Within a mean-field microkinetic model on rev-vdW-DF2 (worse than guessing on published processes), thermal ALD of Mo on Mo(110) from MoO2I2, then HCOOH (doses: 10 Pa for 2 s then 100 Pa for 10 s, with 5 s purges) (remark: this model missed its lab check; saturation is unsure, as dense layers rebuild the surface; no growth of Mo, with solid MoO2 favoured; that may be false, as this functional puts deposition too far uphill) is found to have a net Mo deposition per ALD cycle at 200 °C of 0.00 atoms/nm², a net Mo deposition per ALD cycle at 300 °C of 0.00 atoms/nm² and a net Mo deposition per ALD cycle at 400 °C of 0.00 atoms/nm².